Calculated properties

[HSE06-D3(BJ)//r2SCAN+rVV10 with a CCSD(T) cluster correction] low-cristobalite SiO2(101) carrying 4.9 single (Q³) SiOH groups per 100 Å², reaction O-SiH(NMe2)2* + MeOH → O-SiH(NMe2)(OMe)* + HNMe2 (co-reactant's ligand exchange; following O-H* + SiH(NMe2)3 → O-SiH(NMe2)2* + HNMe2; the grafted Si is bonded to one O of the surface), 1.63 nm² cell (remark: r2SCAN+rVV10 missed its lab check on barriers): activation barrier (from the adsorbed state) = 0.97 eV, transition-state energy (relative to the separated reactants) = 0.19 eV, reverse barrier (from the adsorbed products) = 1.03 eV
[r2SCAN+rVV10] zinc-blende ZnS (110) carrying a H2S per top Zn, a third of them as dissociated SH and H, etch step *Zn + *SH + HF(g) + H2O(g) → *Zn-F + H2O(g) + H2S(g) (HF turning SH into H2S, with H2O as the proton's relay), 1.22 nm² cell (remark: not checked against measurements; a lower path may exist; the reference surface relaxed to a lower form): activation barrier (from the adsorbed state) = 1.10 eV, transition-state energy (relative to the separated reactants) = -0.10 eV
[rev-vdW-DF2//r2SCAN+rVV10] bare cubic TaN(100), distorted, reaction HfCl3* → HfCl2* + Cl* (further dissociation; following HfCl4 → HfCl3* + Cl*; the grafted Hf is bonded to one N of the surface), 1.54 nm² cell (remark: not checked against measurements; its electronic state is in doubt; the ideal slab's distortion is peculiar to this cell): activation barrier = 0.51 eV, reverse barrier = 0.04 eV
[r2SCAN+rVV10] hydroxylated monoclinic ZrO2(-111), with 2.3 terminal OH, 2.3 bridging OH and 2.3 H2O per nm², reaction O-H* + WF6 → O-WF5* + HF (first ligand exchange), 1.33 nm² cell (remark: this method missed its lab check on barriers; a higher saddle may lie on the way; the saddle covers only a later part of the step): activation barrier (from the adsorbed state) = 0.62 eV, transition-state energy (relative to the separated reactants) = -1.41 eV, overall barrier (largest rise from any state to a later one, desorption included) = 0.62 eV
[r2SCAN+rVV10] β-Si3N4(0001) surface with 6.0 NH2/nm² and 6.0 NH/nm², reaction Si-N-H* + BCl3 → Si-N-BCl2* + HCl (next cycle's ligand exchange; following N-H* + SiCl4 → N-SiCl3* + HCl and then N-SiCl3* + NH3 → N-SiCl2(NH2)* + HCl and then N-SiCl2(NH2)* + NH3 → N-SiCl(NH2)2* + HCl and then N-SiCl(NH2)2* + NH3 → N-Si(NH2)3* + HCl; the grafted Si is bonded to one NH of the surface), 1.50 nm² cell (remark: this method missed its lab check on barriers): activation barrier (from the adsorbed state) = 0.96 eV, transition-state energy (relative to the separated reactants) = -0.81 eV, reverse barrier (from the adsorbed products) = 0.10 eV, overall barrier (largest rise from any state to a later one, desorption included) = 1.16 eV
[RPBE//r2SCAN+rVV10] otherwise hydrogen-terminated Ge(001) 2x1 surface, reaction Si3H8(g) → Si3H7* + H* (dissociative adsorption) at the two atoms of one dimer (bare Ge and bare Ge), 2.56 nm² cell (remark: r2SCAN+rVV10 missed its lab check on barriers): activation barrier (from the adsorbed state) = 0.41 eV, transition-state energy (relative to the separated reactants) = 0.81 eV, reverse barrier = 1.57 eV, overall barrier (largest rise from any state to a later one) = 0.81 eV
[RPBE//r2SCAN+rVV10] hydroxylated anatase TiO2(001), OH_t density = 4.7 nm⁻² (t = terminal), reaction O-H* + SiH3(NiPr2) → O-SiH3* + HNiPr2 (first ligand exchange), 1.28 nm² cell (remark: r2SCAN+rVV10 missed its lab check on barriers; a barrierless path may exist; a higher saddle may lie on the way; the saddle covers only a later part of the step): activation barrier (from the start of the path) = 0.11 eV, transition-state energy (relative to the separated reactants) = 0.24 eV, overall barrier (largest rise from any state to a later one, desorption included) = 0.24 eV
[rev-vdW-DF2//r2SCAN+rVV10] H-covered AlN(000-1), reaction NH2(g) + H* → NH3(g) (abstraction by a radical) at a surface N atom, H on three top atoms in four, 1.00 nm² cell (remark: r2SCAN+rVV10 missed its lab check on barriers; the barrier may be largely the molecule's release from another site): activation barrier (from the adsorbed state) = 0.44 eV, transition-state energy (relative to the separated reactants) = -0.26 eV, reverse barrier (from the adsorbed products) = 0.41 eV
[r2SCAN+rVV10] amorphous-phase SrTiO3, reaction Ti-O + NH3 → Ti-NH2 + H-O of one molecule with one Ti-O bond, at the bond with the lowest transition state found (remark: barely checked against measurements; a learned potential made the glass; probably about 0.2 eV too low, to judge by coupled cluster on molecules; the search is unsure in glasses with a metal; the attacked bond doesn't fully break): activation barrier (from the molecule's lowest state beside the bond) = 0.17 eV
[rev-vdW-DF2//r2SCAN+rVV10] hydroxylated α-Al2O3(0001) surface bearing 15.3 bridging OH per nm², reaction O-H* + SiMe(OMe)3 → O-SiMe(OMe)2* + MeOH (first ligand exchange), 1.37 nm² cell (remark: r2SCAN+rVV10 missed its lab check on barriers; the saddle may be that of another motion): activation barrier (from the adsorbed state) = 0.86 eV, transition-state energy (relative to the separated reactants) = 0.04 eV, reverse barrier (from the adsorbed products) = 1.02 eV, overall barrier (largest rise from any state to a later one, desorption included) = 0.86 eV
[HSE06-D3(BJ)//r2SCAN+rVV10 with a ωB97M-V cluster correction] H-saturated 4H-SiC(0001) surface, one H per top Si, reaction Si-H* + WF6 → Si-WF5* + HF (ligand exchange on a hydrogen-ended surface), 0.98 nm² cell (remark: not checked against measurements; a lower path may exist; on the hexagonally stacked one of this polytype's two terraces): activation barrier (from the adsorbed state) = 3.26 eV, transition-state energy (relative to the separated reactants) = 2.96 eV, reverse barrier (from the adsorbed products) = 0.74 eV, overall barrier (largest rise from any state to a later one, desorption included) = 3.26 eV
[HSE06-D3(BJ)//r2SCAN+rVV10 with a ωB97M-V cluster correction] Si0.5Ge0.5(100)-(2×1):F (one F per dimer atom), etch step (*Ge)(*Si)(*SiF)GeF + HF(g) → (*Ge)(*SiF)GeF2 + *SiH (HF breaking the Ge-Si back bond), at the Ge that starts bonded to F at 1.75, Si at 2.40, Si at 2.47 and Ge at 2.44 Å, whose 2.40 Å bond breaks, 1.22 nm² cell (remark: r2SCAN+rVV10 missed its lab check on barriers; one random arrangement of the alloy): activation barrier (from the adsorbed state) = 2.06 eV, transition-state energy (relative to the separated reactants) = 1.55 eV, reverse barrier = 1.50 eV